Computed values

At the DFT (PBEsol) level, the band of the antisymmetric N-H stretch of weakly hydrogen-bonded NH2 bonded to N (one mode per cell) at the reacting site after the step O-MoCl4* + N2H4 → O-MoCl3(NHNH2)* + HCl (earlier: MoCl5 binds at O-H and loses Cl as HCl) on SiO2(101) (α-cristobalite, 4.9 single silanols/nm²) (1.6 nm² cell) (remark: such values missed their lab check in r2SCAN+rVV10; the product may have lower forms) shows a harmonic wavenumber of 3479 cm-1.